Computed values

Calculations on thermal Rh ALD on Rh(111) (Rh(acac)3 + CH₃CH₂OH) (doses: 10 Pa for 2 s then 100 Pa for 10 s, with 5 s purges, acac: acetylacetonate) with a mean-field microkinetic model on RPBE//rev-vdW-DF2 (worse than guessing on published processes) (remark: this model missed its lab check; the model has no sink for the precursor's carbon, so any that stays limits growth; no growth of Rh, with solid C favoured; that may be false, as this functional puts deposition too far uphill) yield a net Rh growth per cycle (400 °C) of 0.00 atoms/nm².